DFT-r2SCAN predicts that carbon on the silicon site paired with carbon on the silicon site in β-silicon nitride (charge +1, Cs symmetry, atom: the defect's C with the longer distance to its nearest N, with 4 N as neighbours) has an on-site IFC along the stiffest principal axis (rest of the lattice fixed) of 29.5 eV/Å², an on-site IFC (intermediate axis, other atoms fixed) of 25.2 eV/Å² and an on-site IFC (softest axis, other atoms fixed) of 24.6 eV/Å².

DFT-r2SCAN predicts that scandium on the hafnium site paired with carbon on the oxygen site in orthorhombic hafnium oxide (HfO2) (#29) (charge -1, at a 3-fold site of O, C1 symmetry, atom: the defect's C, with 1 O, 3 Hf and 1 Sc as neighbours) (remark: the structure may be metastable in r2SCAN) has an on-site IFC along the stiffest principal axis (rest of the lattice fixed) of 23.2 eV/Å², an on-site IFC (intermediate axis, other atoms fixed) of 17.8 eV/Å² and an on-site IFC (softest axis, other atoms fixed) of 10.2 eV/Å².

DFT-r2SCAN gives an interstitial hydrogen atom paired with a silicon monovacancy in 4H-silicon carbide (#186) (4H polytype, charge -2, C1 but nearly Cs symmetry, atom: the defect's H, with 1 C as neighbours) an on-site IFC along the stiffest principal axis (rest of the lattice fixed) of 30.2 eV/Å², an on-site IFC (intermediate axis, other atoms fixed) of 3.61 eV/Å², an on-site IFC (softest axis, other atoms fixed) of 3.11 eV/Å² and an E_ZP(H) − E_ZP(D) in the harmonic approximation of 84 meV.

DFT-r2SCAN gives an interstitial hydrogen atom paired with a nitrogen substitutional in diamond cubic silicon (#227) (charge 0, C3v symmetry, atom: the defect's N, with 3 Si and 1 H as neighbours) an on-site IFC along the stiffest principal axis (rest of the lattice fixed) of 19.3 eV/Å², an on-site IFC (intermediate axis, other atoms fixed) of 18.7 eV/Å² and an on-site IFC (softest axis, other atoms fixed) of 6.46 eV/Å².

DFT-r2SCAN predicts that tin on the silicon site paired with nitrogen on the oxygen site in α-quartz silica (charge 0, C1 symmetry, atom: the defect's N, with 1 Si and 1 Sn as neighbours) has an on-site IFC along the stiffest principal axis (rest of the lattice fixed) of 38.0 eV/Å², an on-site IFC (intermediate axis, other atoms fixed) of 11.2 eV/Å² and an on-site IFC (softest axis, other atoms fixed) of 3.12 eV/Å².

DFT-r2SCAN gives an interstitial hydrogen atom paired with boron on the silicon site in sinoite (disilicon dinitride oxide) (charge 0, C1 symmetry, atom: the defect's B, with 3 N as neighbours) an on-site IFC along the stiffest principal axis (rest of the lattice fixed) of 37.9 eV/Å², an on-site IFC (intermediate axis, other atoms fixed) of 37.3 eV/Å² and an on-site IFC (softest axis, other atoms fixed) of 12.1 eV/Å².

DFT-r2SCAN predicts that carbon on the oxygen site paired with carbon on the aluminum site in alpha-alumina (#167) (charge -3, C1 symmetry, atom: one of the defect's two C, with 1 C and 3 Al as neighbours) has an on-site IFC along the stiffest principal axis (rest of the lattice fixed) of 89.7 eV/Å², an on-site IFC (intermediate axis, other atoms fixed) of 17.9 eV/Å² and an on-site IFC (softest axis, other atoms fixed) of 12.5 eV/Å².

DFT-r2SCAN gives Ge on Zr's site next to N on O's site in monoclinic ZrO2 (P21/c) (charge +3, at a 3-fold site of O, C1 symmetry, atom: the defect's N, with 2 O, 1 Ge and 1 Zr as neighbours) an on-site IFC along the stiffest principal axis (rest of the lattice fixed) of 35.2 eV/Å², an on-site IFC (intermediate axis, other atoms fixed) of 22.0 eV/Å² and an on-site IFC (softest axis, other atoms fixed) of 17.2 eV/Å².